Simulation summary

According to PET-MAD-S 1.6 (machine-learned potential), Cd$_3$Au$_2$ (space group R$\bar{3}$m, rhombohedral) (remark: doubtful: it relaxed to a cell whose proportions differ from the given one's by over 8%) has an atomic volume of 20 A^3/atom.
According to r2SCAN+rVV10, zinc-blende HgSe (space group F-43m) (-1.5% uniaxial strain along [111]) has an energy relative to the unstrained structure of 1.057 meV/atom and a uniaxial stress (tension positive) of -0.770 GPa.
At the GGA-PBEsol level, Al$_3$AsSb$_2$ (space group P3m1, trigonal) shows a hole effective mass (harmonic mean over directions) of 0.183 m0, a G$_H$ of 31.67 GPa, a Hill-averaged Young's modulus of 80.44 GPa, an elastic tensor component C$_{11}$ of 105.3 GPa and an elastic tensor component C$_{12}$ of 36.59 GPa.
According to PET-OMat-S (machine-learned potential), Pb$_3$Rh$_4$Y$_4$Si (space group I4mm, tetragonal) has a transverse elastic wave velocity in the polycrystal of 2.094 km/s and a Debye temperature Θ$_D$ from the average sound velocity of 246.2 K.
At the GGA-PBEsol level, HfThSi2O8 (space group I-4m2) shows a static k value of 13.
At the GGA-PBEsol level, A15 IrMo$_3$ (at 7.5 GPa) shows a lowest zone-centre optic mode frequency (negative when imaginary) of 93.22 cm-1.
At the GGA-PBEsol level, Al$_2$Ga$_5$P$_3$Sb$_4$ (space group R3m, rhombohedral) (at 6 GPa) shows a computed VBM–CBM gap of 0.0 eV.
At the PET-OMat-S+D3(BJ) (machine-learned potential) level, AsSeCl (space group P3m1) shows an elastic tensor component C$_{44}$ of 7.56 GPa and a Poisson's ratio ν$_H$ in the Hill approximation of 0.253.